Relaxed structures from a DFT study of Zr(NEtMe)4 adsorbed on bare InP(110)

They can include metastable forms and reference structures, such as a clean host or a free molecule. Learned potentials proposed many of the starting structures, and made any amorphous part.

A slab (C12H32In40N4P40Zr), relaxed in r2SCAN+rVV10 with the first 32 atoms held:
129
Lattice="14.4172 0 0 -4.8057 13.5927 0 0 0 33" pbc="T T F"
P 2.554 0.742 5
P 9.763 0.742 5
P 4.957 4.141 5
P 12.166 4.141 5
P 0.152 7.539 5
P 7.36 7.539 5
P 2.554 10.937 5
P 9.763 10.937 5
In 2.741 3.159 5.65
In 9.95 3.159 5.65
In -2.065 6.557 5.65
In 5.144 6.557 5.65
In 0.338 9.956 5.65
In 7.547 9.956 5.65
In -4.468 13.354 5.65
In 2.741 13.354 5.65
In 3.592 0.009 7.231
In 10.8 0.009 7.231
In 5.995 3.407 7.231
In 13.203 3.407 7.231
In 1.189 6.805 7.231
In 8.397 6.805 7.231
In 3.592 10.204 7.231
In 10.8 10.204 7.231
P 6.001 0.854 7.311
P 13.209 0.854 7.311
P 1.195 4.252 7.311
P 8.403 4.252 7.311
P 3.598 7.651 7.311
P 10.806 7.651 7.311
P -1.208 11.049 7.311
P 6.001 11.049 7.311
P -0.014 7.653 9.345
In 7.195 0.001 9.401
P 2.445 0.816 9.395
P 9.618 0.839 9.379
In 2.423 3.376 9.375
In 9.604 3.402 9.396
P 4.848 4.212 9.396
P 12.02 4.253 9.368
In 4.854 6.777 9.363
In 11.98 6.818 9.445
P 7.27 7.621 9.398
In -0.034 10.216 9.444
In 7.255 10.185 9.365
P 2.396 11.033 9.363
P 9.681 11.004 9.412
In -4.782 13.567 9.372
P 13.184 0.884 11.396
P 1.18 4.257 11.421
In 1.219 6.799 11.4
P 3.608 7.649 11.4
P 5.981 11.062 11.386
In 10.798 0.014 11.512
P 5.993 0.835 11.51
In 13.184 3.437 11.498
P 8.397 4.262 11.49
In 3.586 10.196 11.468
In 5.994 3.391 11.564
In 8.421 6.823 11.575
P 10.845 7.625 11.598
In 10.81 10.187 11.605
P -1.188 11.039 11.583
In -1.236 13.585 11.57
In 9.962 3.149 13.115
In 2.697 3.191 13.107
In 5.086 6.551 13.096
In 7.452 9.971 13.081
In 2.797 13.33 13.118
In -4.546 13.4 13.083
In -2.097 6.564 13.434
In 0.34 10.095 13.414
P 0.214 7.563 13.559
P 2.707 10.91 13.726
P 9.8 0.738 13.769
P 2.466 0.783 13.764
P 4.918 4.144 13.781
P 12.197 4.058 13.755
P 7.275 7.565 13.763
P 9.631 10.999 13.757
H 10.446 8.388 14.612
H -1.981 11.613 14.881
H 0.334 12.876 14.851
H 9.895 6.808 15.138
H 2.294 6.112 15.231
H -2.456 9.963 15.192
H 0.138 4.85 15.306
C 10.474 7.689 15.456
N -0.404 10.339 15.59
C -1.81 10.77 15.56
N -2.539 7.259 15.659
H 1.491 3.842 15.829
C 0.251 12.752 15.935
H 2.724 8.405 15.989
C 0.895 4.724 16.084
H 11.435 5.235 16.185
C 1.792 5.937 16.204
Zr -0.6 8.202 16.217
H 1.478 11.018 16.18
H -0.722 13.152 16.221
C 0.434 11.298 16.338
H 8.68 8.367 16.38
H 1.02 13.366 16.409
C 11.934 6.123 16.591
N 1.109 7.151 16.588
C 9.745 8.338 16.622
H -2.168 11.072 16.551
H -1.442 5.818 16.774
H 10.07 9.367 16.776
H 2.594 5.729 16.929
C 2.068 8.209 16.851
H 0.39 4.503 17.028
H 1.561 9.152 17.102
H 0.225 11.189 17.411
H 11.496 6.373 17.561
H 9.86 7.784 17.554
H 2.697 7.976 17.721
H -2.707 9.551 17.867
N -0.937 8.523 18.237
C -2.108 9.239 18.723
H 0.574 7.272 18.971
H -1.192 11.183 19.049
C -0.17 7.972 19.344
H -2.745 8.549 19.301
C -1.817 10.465 19.585
H 0.347 8.748 19.923
H -2.752 10.962 19.852
H -0.831 7.436 20.042
H -1.307 10.198 20.511

A slab (C12H32In40N4P40Zr), relaxed in r2SCAN+rVV10 with the first 32 atoms held:
129
Lattice="14.4172 0 0 -4.8057 13.5927 0 0 0 33" pbc="T T F"
P 2.554 0.742 5
P 9.763 0.742 5
P 4.957 4.141 5
P 12.166 4.141 5
P 0.152 7.539 5
P 7.36 7.539 5
P 2.554 10.937 5
P 9.763 10.937 5
In 2.741 3.159 5.65
In 9.95 3.159 5.65
In -2.065 6.557 5.65
In 5.144 6.557 5.65
In 0.338 9.956 5.65
In 7.547 9.956 5.65
In -4.468 13.354 5.65
In 2.741 13.354 5.65
In 3.592 0.009 7.231
In 10.8 0.009 7.231
In 5.995 3.407 7.231
In 13.203 3.407 7.231
In 1.189 6.805 7.231
In 8.397 6.805 7.231
In 3.592 10.204 7.231
In 10.8 10.204 7.231
P 6.001 0.854 7.311
P 13.209 0.854 7.311
P 1.195 4.252 7.311
P 8.403 4.252 7.311
P 3.598 7.651 7.311
P 10.806 7.651 7.311
P -1.208 11.049 7.311
P 6.001 11.049 7.311
In 7.204 0.008 9.397
P 2.445 0.82 9.394
P 9.619 0.859 9.367
In 2.442 3.384 9.369
In 9.577 3.424 9.45
P 4.863 4.221 9.4
P 12.006 4.244 9.359
In 4.85 6.784 9.362
In 11.976 6.809 9.439
P -0.015 7.637 9.356
P 7.273 7.609 9.406
In -0.009 10.198 9.397
In 7.233 10.171 9.372
P 2.414 11.037 9.38
P 9.655 11.008 9.398
In -4.784 13.569 9.377
P 13.208 0.843 11.434
In -1.198 3.388 11.434
P 1.19 4.258 11.407
P 3.561 7.67 11.369
P 5.983 11.081 11.398
In 10.789 0.04 11.492
P 6.003 0.866 11.495
In 1.17 6.808 11.461
In 3.594 10.213 11.514
P -1.217 11.038 11.498
In 3.598 0.002 11.558
In 6.013 3.427 11.58
P 8.434 4.237 11.6
In 8.398 6.8 11.598
P 10.836 7.624 11.58
In 10.787 10.171 11.567
In 2.68 3.157 13.09
In 5.016 6.572 13.066
In 0.382 9.952 13.115
In 7.477 10.008 13.089
In 2.768 13.342 13.117
In -4.5 13.36 13.124
In 9.885 3.171 13.441
In -2.023 6.651 13.391
P 12.218 4.136 13.604
P 9.81 0.66 13.748
P 0.305 7.534 13.73
P 7.185 7.608 13.736
P 2.523 0.749 13.775
P 4.864 4.173 13.768
P 2.588 10.931 13.769
P 9.703 10.946 13.781
H 9.68 6.347 14.514
H 9.973 8.076 14.524
H 7.957 5.061 14.784
C 10.069 7.166 15.129
H 7.378 3.466 15.223
H 12.538 1.28 15.305
H -0.159 1.666 15.498
N 11.466 6.915 15.514
N 9.406 3.806 15.645
C 8.013 4.296 15.566
H -2.297 8.921 15.575
H 0.166 3.873 15.665
C 13.363 1.319 16.021
H 9.395 7.295 15.985
H 8.753 1.86 16.221
H -0.597 5.361 16.158
Zr 11.267 4.837 16.27
C -2.447 8.08 16.269
H 13.556 0.307 16.388
H 10.459 2.149 16.443
H -0.344 7.564 16.377
C 9.477 2.626 16.523
C -0.387 4.335 16.496
H 6.369 5.097 16.665
N 12.808 3.627 16.806
C 7.422 4.869 16.842
C -1.173 7.809 17.042
H 11.185 8.408 16.963
H 7.921 5.792 17.132
C 13.023 2.247 17.191
H 0.273 4.419 17.37
H 9.293 2.884 17.572
H -0.891 8.699 17.607
H 12.127 1.87 17.694
H 7.476 4.169 17.677
H -1.314 6.992 17.754
H 9.62 7.051 17.83
H -0.586 2.203 17.936
N 10.728 5.323 18.216
C 9.933 6.451 18.686
H 11.495 3.516 18.989
H 9.008 6.076 19.153
C 11.08 4.46 19.336
H 11.585 7.734 19.283
C 10.639 7.368 19.683
H 10.193 4.238 19.947
H 10.004 8.228 19.903
H 11.826 4.917 19.998
H 10.842 6.861 20.627

A slab (C12H32In40N4P40Zr), relaxed in r2SCAN+rVV10 with the first 32 atoms held:
129
Lattice="14.4172 0 0 -4.8057 13.5927 0 0 0 33" pbc="T T F"
P 2.554 0.742 5
P 9.763 0.742 5
P 4.957 4.141 5
P 12.166 4.141 5
P 0.152 7.539 5
P 7.36 7.539 5
P 2.554 10.937 5
P 9.763 10.937 5
In 2.741 3.159 5.65
In 9.95 3.159 5.65
In -2.065 6.557 5.65
In 5.144 6.557 5.65
In 0.338 9.956 5.65
In 7.547 9.956 5.65
In -4.468 13.354 5.65
In 2.741 13.354 5.65
In 3.592 0.009 7.231
In 10.8 0.009 7.231
In 5.995 3.407 7.231
In 13.203 3.407 7.231
In 1.189 6.805 7.231
In 8.397 6.805 7.231
In 3.592 10.204 7.231
In 10.8 10.204 7.231
P 6.001 0.854 7.311
P 13.209 0.854 7.311
P 1.195 4.252 7.311
P 8.403 4.252 7.311
P 3.598 7.651 7.311
P 10.806 7.651 7.311
P -1.208 11.049 7.311
P 6.001 11.049 7.311
P 2.469 0.825 9.399
P 9.595 0.857 9.353
In 2.459 3.389 9.361
In 9.579 3.419 9.438
P 4.885 4.203 9.418
P 12.008 4.238 9.361
In 4.831 6.765 9.368
In 11.999 6.799 9.399
P 0.004 7.635 9.378
P 7.246 7.623 9.389
In -0.011 10.198 9.396
In 7.224 10.184 9.378
P 9.652 11.009 9.395
P 2.4 11.06 9.358
In -4.753 13.572 9.36
In 7.165 0.031 9.468
In 10.837 0.028 11.415
P 13.23 0.856 11.396
P 1.192 4.266 11.383
P 3.568 7.689 11.379
P 5.976 11.076 11.42
In -1.198 3.401 11.451
In 1.187 6.811 11.509
P 10.799 7.629 11.51
In 3.565 10.242 11.481
P -1.224 11.061 11.486
In 3.611 0.029 11.583
P 6.038 0.821 11.645
In 6.001 3.381 11.623
P 8.418 4.253 11.566
In 8.37 6.798 11.558
In 10.795 10.185 11.563
In 2.648 3.167 13.091
In -1.997 6.535 13.109
In 5.045 6.602 13.068
In 0.342 9.943 13.104
In 7.496 9.988 13.085
In -4.531 13.35 13.105
In 9.984 3.352 13.369
In 2.698 13.358 13.521
P 9.796 0.818 13.552
P 12.352 4.114 13.711
P 7.248 7.589 13.741
P 2.576 10.834 13.734
P 2.465 0.761 13.776
P 4.821 4.209 13.765
P 0.193 7.536 13.767
P 9.71 10.939 13.778
H 9.979 6.215 14.697
H 5.263 1.112 14.841
H 7.668 4.954 14.801
H 7.236 3.28 15.06
H 6.767 13.088 15.263
N 9.248 3.712 15.544
C 7.835 4.101 15.469
H 13.02 0.412 15.659
N 7.631 0.147 15.822
C 9.894 6.141 15.786
C 5.385 1.21 15.925
H 4.57 12.523 15.888
H 8.92 6.555 16.046
H 5.734 2.223 16.122
H 11.116 4.416 16.132
C 7.283 13.588 16.088
Zr 9.317 1.62 16.217
H 10.662 6.776 16.235
C 10.071 4.708 16.256
H 3.093 11.666 16.28
H 1.048 12.751 16.32
H 4.388 1.11 16.355
C 3.603 12.628 16.399
C 6.311 0.149 16.471
N 11.26 1.098 16.544
H 7.427 4.373 16.451
H 12.786 2.553 16.717
H 8.269 11.788 16.754
C 7.635 12.574 17.169
C 12.017 2.064 17.329
H 9.843 4.653 17.331
H 3.779 12.789 17.473
H 6.432 0.266 17.557
H 6.729 12.11 17.567
H 6.957 2.697 17.724
H 11.36 2.84 17.731
H 8.176 13.031 18
H 12.508 1.596 18.191
N 8.808 1.864 18.213
C 7.553 2.483 18.617
H 8.252 4.525 18.855
H 10.376 0.727 19.02
H 6.96 1.766 19.208
C 9.526 1.321 19.354
C 7.702 3.771 19.422
H 6.718 4.179 19.664
H 8.871 0.669 19.952
H 9.904 2.102 20.027
H 8.231 3.6 20.36

A slab (C12H32In40N4P40Zr), relaxed in r2SCAN+rVV10 with the first 32 atoms held:
129
Lattice="14.4172 0 0 -4.8057 13.5927 0 0 0 33" pbc="T T F"
P 2.554 0.742 5
P 9.763 0.742 5
P 4.957 4.141 5
P 12.166 4.141 5
P 0.152 7.539 5
P 7.36 7.539 5
P 2.554 10.937 5
P 9.763 10.937 5
In 2.741 3.159 5.65
In 9.95 3.159 5.65
In -2.065 6.557 5.65
In 5.144 6.557 5.65
In 0.338 9.956 5.65
In 7.547 9.956 5.65
In -4.468 13.354 5.65
In 2.741 13.354 5.65
In 3.592 0.009 7.231
In 10.8 0.009 7.231
In 5.995 3.407 7.231
In 13.203 3.407 7.231
In 1.189 6.805 7.231
In 8.397 6.805 7.231
In 3.592 10.204 7.231
In 10.8 10.204 7.231
P 6.001 0.854 7.311
P 13.209 0.854 7.311
P 1.195 4.252 7.311
P 8.403 4.252 7.311
P 3.598 7.651 7.311
P 10.806 7.651 7.311
P -1.208 11.049 7.311
P 6.001 11.049 7.311
P 2.387 11.047 9.345
In 7.168 0.019 9.447
P 2.47 0.809 9.409
P 9.597 0.841 9.359
In 2.428 3.371 9.371
In 9.602 3.402 9.399
P 4.851 4.207 9.398
P 12.025 4.24 9.38
In 4.833 6.766 9.371
In 12.006 6.802 9.398
P 7.253 7.615 9.397
P 0.004 7.656 9.365
In 7.245 10.18 9.37
P 9.665 11.018 9.397
In -4.761 13.581 9.364
In -0.038 10.22 9.451
P 13.174 0.87 11.373
P 1.178 4.28 11.398
P 3.6 7.63 11.424
In 3.611 10.171 11.397
P 5.992 11.054 11.408
In 10.778 0.013 11.467
In 13.205 3.412 11.514
P 8.395 4.241 11.501
In 1.181 6.831 11.48
P 10.808 7.661 11.498
In 3.6 0.011 11.604
P 6.036 0.831 11.595
In 5.981 3.377 11.572
In 8.401 6.797 11.566
In -3.61 10.224 11.578
P -1.191 11.037 11.599
In 2.678 3.218 13.091
In 9.992 3.152 13.12
In -2.039 6.537 13.116
In 5.111 6.571 13.127
In 7.482 9.956 13.095
In -4.585 13.373 13.071
In 0.246 9.944 13.43
In 2.784 13.462 13.425
P 2.57 10.94 13.532
P 9.925 0.736 13.742
P 2.39 0.819 13.741
P 0.204 7.441 13.743
P 12.201 4.13 13.77
P 4.9 4.157 13.788
P 7.326 7.55 13.785
P 9.668 10.971 13.768
H 0.101 13.116 14.486
H 5.162 1.244 14.713
H -1.589 11.947 14.834
H 3.865 8.703 15.147
C 5.285 0.266 15.195
H -2.324 10.435 15.354
N 6.693 0.002 15.532
H 5.015 10.709 15.495
C -1.564 11.181 15.61
H 7.25 2.023 15.75
N -0.231 10.571 15.7
H -0.595 8.503 16.022
H 4.624 0.27 16.072
H 2.484 8.247 16.131
C 3.456 8.748 16.178
Zr 1.717 11.434 16.192
H 9.277 0.64 16.417
C 7.162 1.122 16.376
C 4.47 10.926 16.429
H 4.239 12.003 16.404
N 3.26 10.141 16.522
H -1.871 11.658 16.548
C -0.241 9.379 16.581
H 4.448 6.942 16.82
H 0.804 9.133 16.838
C 8.464 0.871 17.107
H 6.378 1.346 17.111
C 4.379 7.989 17.123
H 5.39 8.399 17.112
H 5.148 10.783 17.279
H 8.749 1.769 17.658
H -2.108 9.58 17.674
H 8.357 0.057 17.826
C -1.038 9.514 17.87
H -0.343 12.958 17.885
H 4.001 8.027 18.147
N 1.475 11.926 18.184
H -0.729 10.386 18.444
H -0.867 8.628 18.484
C 0.393 12.763 18.669
H 3.345 11.286 18.867
H 5.565 0.14 19.035
C 2.364 11.536 19.276
H 1.791 9.462 19.419
H -0.152 12.293 19.5
H 2.508 12.393 19.95
C 1.854 10.337 20.069
H 0.866 10.52 20.494
H 2.532 10.103 20.893

A slab (C12H32In40N4P40Zr), relaxed in r2SCAN+rVV10 with the first 32 atoms held:
129
Lattice="14.4172 0 0 -4.8057 13.5927 0 0 0 33" pbc="T T F"
P 2.554 0.742 5
P 9.763 0.742 5
P 4.957 4.141 5
P 12.166 4.141 5
P 0.152 7.539 5
P 7.36 7.539 5
P 2.554 10.937 5
P 9.763 10.937 5
In 2.741 3.159 5.65
In 9.95 3.159 5.65
In -2.065 6.557 5.65
In 5.144 6.557 5.65
In 0.338 9.956 5.65
In 7.547 9.956 5.65
In -4.468 13.354 5.65
In 2.741 13.354 5.65
In 3.592 0.009 7.231
In 10.8 0.009 7.231
In 5.995 3.407 7.231
In 13.203 3.407 7.231
In 1.189 6.805 7.231
In 8.397 6.805 7.231
In 3.592 10.204 7.231
In 10.8 10.204 7.231
P 6.001 0.854 7.311
P 13.209 0.854 7.311
P 1.195 4.252 7.311
P 8.403 4.252 7.311
P 3.598 7.651 7.311
P 10.806 7.651 7.311
P -1.208 11.049 7.311
P 6.001 11.049 7.311
In 7.176 0.012 9.445
P 2.462 0.827 9.399
P 9.604 0.832 9.358
In 2.425 3.389 9.379
In 9.605 3.391 9.393
P 4.85 4.216 9.403
P 12.03 4.232 9.382
In -2.401 6.794 9.389
In 4.818 6.78 9.386
P 0.021 7.635 9.383
P 7.243 7.617 9.389
In 0.003 10.2 9.395
In 7.23 10.18 9.375
P 2.423 11.037 9.384
P 9.653 11.023 9.391
In -4.766 13.588 9.368
P 13.183 0.867 11.391
P 1.183 4.272 11.433
P 3.597 7.664 11.449
P 6.007 11.053 11.432
In 10.783 0.013 11.477
In 13.204 3.413 11.525
P 8.397 4.234 11.488
In 1.194 6.819 11.526
In 8.392 6.783 11.545
P 10.796 7.656 11.468
In 3.605 10.222 11.518
P -1.201 11.063 11.487
In 3.613 0.029 11.578
P 6.043 0.827 11.595
In 5.983 3.376 11.573
In -3.609 10.21 11.554
In 9.994 3.146 13.107
In 2.69 3.175 13.11
In -2.062 6.564 13.108
In 5.114 6.569 13.126
In 7.527 9.946 13.096
In 0.365 9.964 13.124
In -4.563 13.351 13.069
In 2.734 13.434 13.453
P 9.894 0.735 13.724
P 2.428 0.765 13.74
P 2.593 10.918 13.741
P 4.899 4.157 13.784
P 12.194 4.154 13.77
P 0.152 7.545 13.761
P 7.342 7.529 13.762
P 9.731 10.948 13.767
H 5.006 0.934 14.71
H 5.37 10.912 14.812
H 6.887 2.336 15.074
H 0.246 12.82 15.096
C 5.329 0.218 15.478
H 3.84 8.581 15.472
N 6.803 0.27 15.594
H 6.848 10.229 15.577
H 6.763 12.731 15.745
C 5.909 10.765 15.755
C 7.225 1.656 15.868
H 8.314 1.714 15.924
H 2.305 7.825 15.892
H 0.803 9.592 16.041
C 3.277 8.123 16.29
H 5.305 10.101 16.376
C 6.206 12.08 16.44
H 3.496 0.347 16.579
H 3.797 7.221 16.621
H 0.601 11.213 16.712
C 4.56 0.507 16.759
H 10.754 1.082 16.81
H 6.803 2.04 16.801
C 1.058 10.227 16.902
Zr 3.019 12.307 16.907
N 5.022 12.781 16.898
H 4.686 1.544 17.077
N 2.482 10.355 17.112
H 6.875 11.9 17.297
C 10.235 0.432 17.529
C 3.137 9.106 17.453
H 0.077 13.451 17.575
H 0.553 9.816 17.789
H 9.381 0.987 17.919
H 4.125 9.334 17.866
H 2.576 8.618 18.267
H 10.915 0.248 18.373
H 7.536 1.354 18.526
N 2.358 12.883 18.774
C 7.125 0.658 19.256
H -0.169 11.797 19.284
H 6.103 0.999 19.466
H 2.176 10.943 19.512
C 1.928 11.958 19.823
H 7.709 0.768 20.181
C 0.44 12.026 20.16
H 0.145 13.01 20.529
H 2.51 12.164 20.735
H 0.199 11.298 20.938

The free adsorbate (C12H32N4Zr), relaxed in r2SCAN+rVV10:
49
C12H32N4Zr
Zr 0.264 -0.207 0.255
C 0.549 2.629 -2.766
C 1.06 2.385 -1.346
N 0.101 1.735 -0.47
C -1.005 2.599 -0.112
H 0.259 1.685 -3.233
H -0.318 3.29 -2.775
H 1.325 3.091 -3.38
H 1.376 3.347 -0.909
H 1.958 1.761 -1.404
H -1.675 2.098 0.594
H -0.659 3.527 0.369
H -1.621 2.89 -0.975
C -0.82 1.612 3.621
C -1.048 0.287 2.898
N 0.144 -0.297 2.31
C 1.088 -0.8 3.282
H -0.374 2.341 2.941
H -0.151 1.49 4.473
H -1.763 2.018 3.995
H -1.512 -0.435 3.591
H -1.79 0.44 2.1
H 1.53 -0.01 3.904
H 1.908 -1.316 2.778
H 0.612 -1.522 3.963
C -3.087 -0.291 -1.987
C -1.774 -1.055 -1.825
N -1.36 -1.259 -0.446
C -2.204 -2.182 0.282
H -3.013 0.687 -1.509
H -3.923 -0.829 -1.539
H -3.318 -0.142 -3.044
H -1.849 -2.029 -2.338
H -0.985 -0.499 -2.346
H -1.798 -2.349 1.282
H -2.26 -3.157 -0.225
H -3.235 -1.821 0.403
C 1.472 -2.861 -1.862
C 2.572 -2.074 -1.176
N 2.051 -0.999 -0.364
C 3.099 -0.216 0.261
H 1.894 -3.68 -2.447
H 0.899 -2.221 -2.536
H 0.778 -3.279 -1.131
H 3.262 -1.667 -1.934
H 3.18 -2.752 -0.553
H 3.758 0.265 -0.477
H 3.73 -0.82 0.93
H 2.673 0.594 0.877
